Calculated properties

Compound  Symmetry  System  Functional  Remark  Result
Au6CuSn12  #148  -  optB86b-vdW  doubtful  DOS near EF (about ±0.4 eV) 0.406 states/eV per atom
Cd2HgZnTe4  Amm2  Bi substituting for Te (next to 2 Cd and 2 Hg), 1 in 16  r2SCAN meta-GGA  -  lattice constant a 4.496 Å; unit-cell parameter b 9.175 Å; lattice parameter c 13.05 Å; mean dopant-site bond length (CN = 4) 2.828 Å; relative variation of the volume per atom 0.208 %
BaAuNiSn2  #129  -  SCAN+rVV10  doubtful  DOS near EF (about ±0.2 eV) 0.453 states/eV per atom
TeP2O6Cl2  #147  -  DFT-LDA  -  hole conductivity effective mass (directional harmonic mean) 2.891 m_e
cubic pyrochlore Ca2Nb2O7  -  Rh-on-Nb substitution (Rh(Nb)), site fraction 1/8  HSE06 hybrid DFT  doubtful: it includes the strain energy of another functional's geometry  substitution energy 8.94 eV
Sc3Au2Cu  P-3m1  Hf substituting for Sc (next to 4 Au and 4 Cu), 16.7% Hf  TM  -  DOS near EF (about ±0.4 eV) 0.853 states/eV per atom
MnPt5P  P4/mmm  neutral Mn vacancy, 28-atom cell  r2SCAN meta-GGA  -  average outward movement of the atoms coordinating the defect site -0.023 Å; max. displacement of host atoms 0.042 Å
ordered TiIn0.8Ga0.2  #123  (1 0 1) surface, film 11.6 angstroms in thickness  HSE06 hybrid DFT  -  DOS near EF (about ±0.2 eV) 0.571 states/eV per atom
SrAuSbTe3  #11  (0 1 0) surface, film 4.4 angstroms in thickness  HSE12  -  valence band maximum below the vacuum level 5.47 eV
HfCoPtIn  #160  Hg-on-In substitution (Hg(In)), site fraction 1/8  r2SCAN meta-GGA  -  DOS near EF (about ±0.4 eV) 0.330 states/eV per atom; total spin moment per cell 0.007 Bohr magnetons; largest local spin magnetic moment μ_spin 1.707 Bohr magnetons
Ba2Cu3VS6  #15  -  rSCAN  doubtful: it includes the strain energy of another functional's geometry  heat of formation -1.27 eV/atom
Fe5Sn3  Cmmm  -  GGA-PBEsol  -  computed Eg 0.00 eV
AgCu2Sn4  #166  (10-11) surface, film 7.4 angstroms in thickness  r2SCAN meta-GGA  -  DOS near EF (about ±0.2 eV) 0.387 states/eV per atom
MnNi14Sn  #123  -  r2SCAN meta-GGA  -  DOS near EF (about ±0.4 eV) 0.997 states/eV per atom; spin polarisation in the vicinity of the Fermi level -64.92 %; largest local spin magnetic moment μ_spin 3.723 Bohr magnetons
NbMoCN  P-6m2  neutral Mo vacancy, 32-atom cell  GGA-PBEsol  -  DOS near EF (about ±0.4 eV) 0.414 states/eV per atom
La2IrRh3Ga4  P-4m2  neutral N interstitial, 30-atom cell  r2SCAN meta-GGA  -  max. displacement of host atoms 0.334 Å